Computed values

r²SCAN predicts that lithium copper rhodium sulfide (Li<sub>2</sub>CuRh<sub>3</sub>S<sub>6</sub>) (R-3) has an electron effective mass m* of 0.37 m_e. rVV10 gives CdSnGeO2Br2 (Cm) an electron effective mass m* of 0.45 m_e. GGA-PBEsol predicts that As<sub>2</sub>In<sub>2</sub>ORb<sub>2</sub> (C2/m) has an electron effective mass m* of 0.13 m_e. GGA-PBEsol predicts that SnSi5C6 (Pmm2) has an electron effective mass m* of 0.29 m_e. HSE predicts that O<sub>6</sub>PbSW (P3) has an electron effective mass m* of 1.01 m_e. rMGGAC predicts that Cs2SiCl5Br (I4mm) has an electron effective mass m* of 0.69 m_e. GGA-PBEsol predicts that Rb2AuF (R-3m) has an electron effective mass m* of 0.43 m_e. HSE predicts that cadmium beryllium zinc selenide (CdBe<sub>2</sub>Zn<sub>2</sub>Se<sub>5</sub>) (R3m) has an electron effective mass m* of 0.16 m_e.